Relaxed structures from a DFT study of Be on Ga's site at the Ga core of the Lomer edge dislocation in GaAs (F-43m)

They can include metastable forms and reference structures, such as a clean host or a free molecule. Learned potentials proposed many of the starting structures, and made any amorphous part.

The defect in the dipole's cell (As280BeGa279, charge -1), relaxed in r2SCAN:
560
Lattice="19.9079 -20.1493 -2.0116 19.9108 20.1493 1.9971 0 0 16.0337" pbc="T T T"
Ga 19.962 -18 -0.008
As 22.057 -16.565 -0.009
As 18.08 -16.512 -0.008
Ga 24.44 -12.287 -0.015
Ga 20.444 -12.25 -0.009
Ga 16.547 -12.142 -0.006
Ga 12.631 -11.979 -0.005
As 26.524 -10.898 -0.015
As 18.534 -10.755 -0.007
As 22.458 -10.815 -0.01
As 10.615 -10.674 -0.004
As 14.639 -10.679 -0.006
Ga 8.633 -6.673 -0.003
Ga 12.598 -6.672 -0.005
Ga 16.495 -6.562 -0.006
Ga 20.363 -6.474 -0.008
Ga 24.374 -6.471 -0.011
Ga 28.466 -6.386 -0.012
Ga 32.584 -6.386 -0.013
As 10.614 -5.361 -0.004
As 6.728 -5.221 -0.003
As 14.502 -5.222 -0.005
As 18.351 -5.033 -0.007
As 22.314 -5.027 -0.008
As 26.354 -4.977 -0.01
As 34.696 -4.978 -0.012
As 30.525 -4.859 -0.011
Ga 9.399 -1.228 -0.004
Ga 11.833 -1.228 -0.004
Ga 5.578 -0.803 -0.001
Ga 15.653 -0.803 -0.007
Ga 1.555 -0.736 -0.001
Ga 19.676 -0.736 -0.008
Ga 23.718 -0.697 -0.009
Ga 37.332 -0.697 -0.014
Ga 27.813 -0.622 -0.01
Ga 33.237 -0.622 -0.012
As 10.615 3.206 1.88
As 19.562 -19.403 1.996
Ga 18.296 -15.095 1.997
Ga 22.266 -15.141 1.994
As 20.333 -13.674 1.996
As 24.353 -13.74 1.992
As 16.478 -13.52 1.998
Ga 18.53 -9.36 1.997
Ga 22.455 -9.369 1.994
Ga 26.503 -9.406 1.987
Ga 10.615 -9.33 2
Ga 14.627 -9.332 1.998
As 8.606 -8.016 2.001
As 12.624 -8.016 1.999
As 16.578 -7.932 1.998
As 20.47 -7.899 1.996
As 24.466 -7.933 1.993
As 28.513 -7.882 1.992
Ga 10.615 -4.026 1.999
Ga 6.848 -3.858 2
Ga 14.384 -3.858 1.999
Ga 18.15 -3.617 1.996
Ga 22.122 -3.594 1.995
Ga 26.216 -3.522 1.994
Ga 34.835 -3.522 1.992
Ga 30.526 -3.365 1.992
As 8.793 -2.509 1.998
As 12.437 -2.51 1.999
As 5.129 -2.204 2
As 16.102 -2.204 1.994
As 20.041 -2.144 1.996
As 24.052 -2.117 1.995
As 36.997 -2.117 1.99
As 28.219 -2.025 1.994
As 32.832 -2.025 1.992
Ga 8.257 1.949 1.989
Ga 12.974 1.949 1.985
Ga 4.08 2.108 2.001
Ga 17.152 2.109 1.994
Ga 21.178 2.149 1.995
Ga 25.122 2.206 1.996
Ga 35.93 2.207 1.99
Ga 28.791 2.68 1.993
Ga 32.26 2.679 1.992
As 6.266 3.467 1.993
As 14.965 3.467 1.99
As 19.083 3.584 1.996
As 23.06 3.636 1.996
As 26.767 3.93 1.994
As 34.284 3.93 1.992
As 30.526 4.275 1.993
Ga 8.608 7.676 1.958
Ga 12.624 7.676 1.957
Ga 16.701 7.862 1.993
Ga 20.697 7.899 1.996
Ga 24.594 8.007 1.995
Ga 28.51 8.17 1.994
As 10.616 9.226 1.995
As 14.617 9.251 1.994
As 18.683 9.333 1.997
As 22.607 9.394 1.995
As 26.502 9.469 1.995
Ga 24.647 13.588 1.995
Ga 16.768 13.677 1.998
Ga 20.778 13.676 1.997
As 18.827 15.123 1.998
As 22.79 15.116 1.996
Ga 19.957 -18.002 4.001
As 22.05 -16.565 3.999
As 18.077 -16.512 4.001
Ga 20.442 -12.25 4
Ga 24.435 -12.288 3.997
Ga 16.546 -12.142 4.002
Ga 12.631 -11.979 4.003
As 26.514 -10.888 3.997
As 18.533 -10.755 4.002
As 22.455 -10.814 3.999
As 10.615 -10.674 4.004
As 14.638 -10.679 4.003
Ga 8.633 -6.673 4.005
Ga 12.597 -6.672 4.003
Ga 16.495 -6.562 4.002
Ga 20.363 -6.474 4
Ga 24.375 -6.472 3.997
Ga 28.467 -6.386 3.996
Ga 32.583 -6.386 3.995
As 10.614 -5.361 4.003
As 6.728 -5.221 4.004
As 14.502 -5.222 4.003
As 18.351 -5.033 4
As 22.315 -5.027 3.999
As 26.355 -4.978 3.998
As 34.695 -4.978 3.996
As 30.525 -4.859 3.997
Ga 9.399 -1.233 4.003
Ga 11.832 -1.233 4.003
Ga 5.573 -0.808 4.002
Ga 15.658 -0.808 3.997
Ga 1.553 -0.738 4.007
Ga 19.678 -0.737 4
Ga 23.719 -0.698 3.999
Ga 37.332 -0.697 3.995
Ga 27.814 -0.622 3.998
Ga 33.237 -0.622 3.996
As 7.767 0.548 3.987
As 13.463 0.547 3.983
As 3.688 0.7 4.005
As 17.542 0.701 3.997
As 21.577 0.746 3.999
As 25.617 0.817 4
As 35.435 0.818 3.994
As 29.281 1.341 3.998
As 31.77 1.341 3.997
Ga 10.616 4.609 3.959
Ga 6.415 4.906 3.998
Ga 14.818 4.906 3.994
Ga 18.875 5.008 4
Ga 22.845 5.053 4
Ga 26.677 5.305 3.998
Ga 34.374 5.305 3.996
Ga 30.526 5.576 3.997
As 8.588 6.209 3.997
As 12.644 6.208 3.996
As 16.787 6.409 4
As 20.808 6.475 4
As 24.662 6.629 3.999
As 28.515 6.835 3.998
As 32.536 6.836 3.996
Ga 10.617 10.73 3.994
Ga 14.638 10.743 3.996
Ga 18.687 10.78 4
Ga 22.611 10.789 3.999
Ga 26.515 10.817 3.999
As 16.676 12.215 4.001
As 20.671 12.25 4.001
As 24.564 12.217 3.999
As 12.628 12.267 4.002
Ga 22.992 16.532 4
Ga 19.02 16.555 4.002
As 21.101 18.005 4
As 19.56 -19.404 6.006
Ga 18.295 -15.096 6.005
Ga 22.263 -15.142 6.005
As 20.332 -13.674 6.005
As 24.35 -13.739 6.003
As 16.478 -13.52 6.007
Ga 18.53 -9.36 6.006
Ga 22.454 -9.368 6.004
Ga 26.5 -9.401 6.003
Ga 10.615 -9.33 6.008
Ga 14.626 -9.332 6.007
As 8.606 -8.016 6.01
As 12.624 -8.015 6.008
As 16.577 -7.932 6.007
As 20.469 -7.899 6.005
As 24.464 -7.931 6.003
As 28.511 -7.88 6.002
Ga 10.615 -4.027 6.007
Ga 6.847 -3.859 6.009
Ga 14.384 -3.86 6.007
Ga 18.151 -3.619 6.004
Ga 22.123 -3.595 6.004
Ga 26.216 -3.523 6.002
Ga 34.835 -3.523 6
Ga 30.526 -3.366 6.001
As 8.792 -2.509 6.007
As 12.438 -2.511 6.007
As 5.127 -2.206 6.007
As 16.103 -2.205 6.002
As 20.042 -2.145 6.004
As 24.053 -2.118 6.003
As 36.996 -2.118 5.999
As 28.219 -2.025 6.002
As 32.831 -2.025 6
Ga 8.194 1.907 6.004
Ga 13.038 1.907 6.001
Ga 4.065 2.1 6.011
Ga 17.168 2.1 6.004
Ga 21.183 2.147 6.004
Ga 25.124 2.205 6.004
Ga 35.928 2.206 5.999
Ga 28.791 2.68 6.002
Ga 32.26 2.68 6.001
As 10.616 3.11 5.996
As 6.248 3.467 6.008
As 14.984 3.466 6.004
As 19.09 3.584 6.005
As 23.063 3.636 6.005
As 26.768 3.93 6.002
As 34.283 3.931 6
As 30.525 4.275 6.001
Ga 8.602 7.706 6.002
Ga 12.631 7.706 6
Ga 16.706 7.861 6.004
Ga 20.699 7.899 6.004
Ga 24.595 8.007 6.003
Ga 28.51 8.17 6.002
As 10.616 9.237 6.007
As 14.627 9.26 6.006
As 18.686 9.335 6.006
As 22.608 9.395 6.004
As 26.502 9.47 6.003
Ga 24.646 13.588 6.003
Ga 16.767 13.676 6.006
Ga 20.778 13.675 6.005
As 18.826 15.122 6.005
As 22.79 15.116 6.004
Ga 19.957 -18.002 8.01
As 22.05 -16.565 8.009
As 18.077 -16.512 8.01
Ga 20.442 -12.25 8.01
Ga 24.435 -12.288 8.01
Ga 16.546 -12.142 8.011
Ga 12.631 -11.978 8.012
As 26.514 -10.889 8.008
As 18.533 -10.755 8.011
As 22.455 -10.814 8.008
As 10.615 -10.674 8.013
As 14.638 -10.679 8.011
Ga 8.633 -6.672 8.014
Ga 12.597 -6.672 8.012
Ga 16.496 -6.562 8.011
Ga 20.363 -6.474 8.009
Ga 24.375 -6.472 8.009
Ga 28.467 -6.386 8.008
Ga 32.583 -6.386 8.007
As 10.614 -5.359 8.012
As 6.728 -5.221 8.014
As 14.503 -5.222 8.012
As 18.351 -5.033 8.009
As 22.315 -5.027 8.009
As 26.355 -4.978 8.007
As 34.695 -4.978 8.005
As 30.525 -4.859 8.006
Ga 9.399 -1.236 8.013
Ga 11.833 -1.237 8.013
Ga 5.562 -0.818 8.015
Ga 15.669 -0.818 8.01
Ga 1.549 -0.74 8.016
Ga 19.682 -0.74 8.009
Ga 23.721 -0.698 8.008
Ga 37.33 -0.698 8.003
Ga 27.815 -0.623 8.007
Ga 33.236 -0.622 8.005
As 7.754 0.533 8.015
As 13.477 0.533 8.011
As 3.683 0.697 8.016
As 17.548 0.697 8.009
As 21.58 0.745 8.008
As 25.618 0.816 8.008
As 35.434 0.817 8.003
As 29.281 1.341 8.006
As 31.77 1.341 8.005
Ga 10.616 4.624 8.013
Ga 6.408 4.905 8.015
Ga 14.825 4.904 8.011
Ga 18.878 5.007 8.01
Ga 22.846 5.053 8.009
Ga 26.678 5.305 8.007
Ga 34.374 5.305 8.004
Ga 30.526 5.576 8.006
As 8.584 6.211 8.014
As 12.649 6.21 8.013
As 16.79 6.409 8.011
As 20.809 6.475 8.009
As 24.663 6.629 8.008
As 28.515 6.835 8.007
As 32.536 6.836 8.005
Ga 10.617 10.737 8.013
Ga 14.642 10.748 8.012
Ga 18.688 10.78 8.011
Ga 22.612 10.79 8.008
Ga 26.515 10.817 8.007
As 16.678 12.218 8.011
As 24.564 12.217 8.007
As 12.63 12.269 8.012
As 20.671 12.25 8.009
Ga 22.991 16.53 8.008
Ga 19.018 16.554 8.01
As 21.099 18.004 8.008
As 19.562 -19.403 10.015
Ga 18.296 -15.095 10.014
Ga 22.266 -15.141 10.015
As 20.333 -13.674 10.014
As 24.353 -13.74 10.015
As 16.478 -13.52 10.015
Ga 18.53 -9.36 10.015
Ga 22.455 -9.369 10.014
Ga 26.503 -9.406 10.018
Ga 10.615 -9.33 10.017
Ga 14.626 -9.332 10.015
As 8.606 -8.016 10.018
As 12.624 -8.015 10.016
As 16.578 -7.932 10.015
As 20.47 -7.899 10.013
As 24.466 -7.933 10.013
As 28.513 -7.882 10.013
Ga 10.615 -4.027 10.018
Ga 6.847 -3.859 10.018
Ga 14.384 -3.86 10.016
Ga 18.152 -3.619 10.014
Ga 22.123 -3.595 10.013
Ga 26.216 -3.522 10.011
Ga 34.835 -3.523 10.009
Ga 30.526 -3.366 10.011
As 8.793 -2.509 10.018
As 12.438 -2.511 10.019
As 5.127 -2.206 10.023
As 16.104 -2.206 10.018
As 20.042 -2.145 10.015
As 24.053 -2.118 10.012
As 36.997 -2.117 10.008
As 28.219 -2.025 10.011
As 32.831 -2.025 10.009
Ga 8.194 1.907 10.025
Ga 13.037 1.907 10.022
Ga 4.065 2.1 10.022
Ga 17.168 2.1 10.015
Ga 21.183 2.147 10.013
Ga 25.124 2.205 10.013
Ga 35.928 2.206 10.007
Ga 28.791 2.68 10.011
Ga 32.26 2.679 10.009
As 10.616 3.11 10.029
As 6.248 3.466 10.022
As 14.984 3.466 10.018
As 19.09 3.584 10.015
As 23.063 3.636 10.013
As 26.768 3.931 10.011
As 34.283 3.931 10.009
As 30.526 4.276 10.01
Ga 8.603 7.705 10.027
Ga 12.631 7.705 10.025
Ga 16.706 7.861 10.018
Ga 20.699 7.899 10.014
Ga 24.595 8.007 10.012
Ga 28.51 8.17 10.011
As 10.617 9.237 10.019
As 14.627 9.26 10.017
As 18.686 9.335 10.015
As 22.608 9.395 10.012
As 26.502 9.47 10.012
Ga 24.646 13.588 10.012
Ga 16.767 13.676 10.017
Ga 20.778 13.675 10.014
As 18.826 15.122 10.015
As 22.79 15.116 10.013
Ga 19.962 -18 12.019
As 22.057 -16.566 12.018
As 18.08 -16.512 12.018
Ga 20.444 -12.25 12.018
Ga 24.44 -12.287 12.021
Ga 16.547 -12.142 12.019
Ga 12.631 -11.979 12.02
As 26.524 -10.898 12.02
As 18.534 -10.755 12.019
As 22.457 -10.815 12.017
As 10.615 -10.674 12.021
As 14.639 -10.679 12.02
Ga 8.633 -6.673 12.022
Ga 12.597 -6.672 12.02
Ga 16.495 -6.562 12.02
Ga 20.363 -6.474 12.018
Ga 24.375 -6.471 12.016
Ga 28.467 -6.386 12.017
Ga 32.584 -6.386 12.016
As 10.615 -5.361 12.022
As 6.728 -5.221 12.023
As 14.502 -5.222 12.021
As 18.351 -5.033 12.019
As 22.315 -5.027 12.017
As 26.354 -4.977 12.015
As 34.696 -4.978 12.013
As 30.525 -4.859 12.015
Ga 9.399 -1.232 12.022
Ga 11.833 -1.233 12.022
Ga 5.572 -0.809 12.028
Ga 15.658 -0.808 12.023
Ga 1.553 -0.737 12.026
Ga 19.678 -0.737 12.019
Ga 23.719 -0.698 12.017
Ga 37.332 -0.697 12.012
Ga 27.814 -0.622 12.015
Ga 33.237 -0.622 12.013
As 7.765 0.546 12.042
As 13.466 0.546 12.038
As 3.688 0.7 12.029
As 17.543 0.701 12.021
As 21.577 0.746 12.018
As 25.617 0.817 12.017
As 35.435 0.818 12.012
As 29.281 1.341 12.015
As 31.77 1.341 12.014
Ga 6.415 4.906 12.032
Ga 14.818 4.905 12.028
Ga 18.875 5.008 12.02
Ga 22.845 5.053 12.018
Ga 26.677 5.305 12.015
Ga 34.374 5.305 12.013
Ga 30.526 5.576 12.014
As 8.588 6.208 12.031
As 12.645 6.208 12.03
As 16.787 6.409 12.022
As 20.808 6.475 12.018
As 24.662 6.629 12.016
As 28.515 6.835 12.015
As 32.536 6.836 12.013
Ga 10.617 10.73 12.032
Ga 14.638 10.743 12.027
Ga 18.687 10.78 12.021
Ga 22.611 10.79 12.017
Ga 26.514 10.817 12.016
As 16.675 12.215 12.022
As 24.563 12.217 12.016
As 12.628 12.267 12.023
As 20.671 12.25 12.018
Ga 22.99 16.53 12.018
Ga 19.019 16.555 12.019
As 21.099 18.004 12.019
Ga 10.616 4.607 12.069
As 19.563 -19.403 14.022
Ga 18.3 -15.095 14.022
Ga 22.277 -15.139 14.021
As 20.338 -13.675 14.022
As 24.369 -13.746 14.02
As 16.48 -13.521 14.023
Ga 18.53 -9.36 14.023
Ga 22.454 -9.368 14.02
Ga 26.5 -9.406 14.02
Ga 10.615 -9.33 14.025
Ga 14.626 -9.332 14.024
As 8.606 -8.016 14.026
As 12.624 -8.016 14.024
As 16.578 -7.932 14.024
As 20.47 -7.899 14.022
As 24.465 -7.932 14.02
As 28.512 -7.882 14.019
Ga 10.615 -4.026 14.026
Ga 6.848 -3.858 14.026
Ga 14.384 -3.858 14.025
Ga 18.15 -3.618 14.023
Ga 22.122 -3.594 14.021
Ga 26.216 -3.522 14.019
Ga 34.835 -3.522 14.017
Ga 30.526 -3.365 14.018
As 8.793 -2.509 14.026
As 12.438 -2.51 14.027
As 5.129 -2.204 14.031
As 16.102 -2.204 14.026
As 20.041 -2.144 14.023
As 24.052 -2.117 14.021
As 36.997 -2.117 14.016
As 28.219 -2.025 14.019
As 32.832 -2.025 14.018
Ga 8.26 1.948 14.039
Ga 12.972 1.947 14.035
Ga 4.081 2.109 14.032
Ga 17.151 2.109 14.024
Ga 21.178 2.149 14.022
Ga 25.122 2.206 14.021
Ga 35.93 2.207 14.016
Ga 28.791 2.68 14.019
Ga 32.26 2.68 14.018
As 6.267 3.467 14.036
As 14.964 3.466 14.033
As 19.083 3.584 14.024
As 23.06 3.636 14.022
As 26.767 3.93 14.019
As 34.284 3.93 14.017
As 30.526 4.275 14.018
Ga 16.701 7.862 14.029
Ga 20.697 7.899 14.023
Ga 24.594 8.007 14.02
Ga 28.51 8.17 14.019
As 10.617 9.226 14.031
As 14.617 9.251 14.029
As 18.684 9.334 14.024
As 22.607 9.395 14.021
As 26.502 9.47 14.02
Ga 24.646 13.588 14.02
Ga 16.768 13.677 14.025
Ga 20.778 13.675 14.023
As 18.827 15.123 14.023
As 22.79 15.116 14.023
As 10.616 3.203 14.148
Ga 8.609 7.676 14.069
Ga 12.624 7.675 14.068
As 7.766 0.551 16.031
As 13.464 0.551 16.028
As 3.69 0.701 16.033
As 17.541 0.702 16.026
As 21.576 0.747 16.025
As 25.616 0.817 16.025
As 35.435 0.818 16.02
As 29.281 1.341 16.023
As 31.77 1.341 16.022
Be 10.618 4.637 16.032
Ga 6.464 4.931 16.031
Ga 14.769 4.93 16.027
Ga 18.864 5.011 16.026
Ga 22.841 5.054 16.026
Ga 26.676 5.305 16.024
Ga 34.375 5.305 16.021
Ga 30.526 5.576 16.022
As 8.687 6.132 16.031
As 12.545 6.133 16.03
As 16.77 6.403 16.028
As 20.802 6.474 16.026
As 24.66 6.628 16.024
As 28.515 6.835 16.023
As 32.536 6.835 16.021
Ga 10.617 10.73 16.03
Ga 14.642 10.743 16.029
Ga 18.687 10.781 16.027
Ga 22.611 10.79 16.025
Ga 26.515 10.817 16.024
As 16.677 12.217 16.028
As 24.564 12.217 16.024
As 12.63 12.267 16.029
As 20.671 12.25 16.026
Ga 22.992 16.531 16.027
Ga 19.02 16.555 16.027
As 21.101 18.005 16.027
